formula & symmetry & system & method & result & lab value \\
\hline
Y7V8O24 & #1 & - & r2SCAN meta-GGA & G-modulus 92 GPa; E-modulus 239 GPa & - \\
GdAlO3 & #194 & - & r2SCAN meta-GGA & maximum local moment m_max 6.85 μB; magnetization 0.00 T; FM stabilisation energy against the most favourable competing order -5 meV per magnetic atom & GdAlO3 (Pnma): ordered moment = 6.1 μB (for Gd, below 0.83 of the Néel temperature, neutron diffraction) \\
Li4Mg2SiTe2 & #164 & neutral vacant tellurium site & r2SCAN meta-GGA & M_tot(with vacancy) − M_tot(pristine) 0.00 μB & - \\
V4InB4 & #59 & - & r2SCAN meta-GGA & net magnetic moment μ 0.00 μ_B/atom & - \\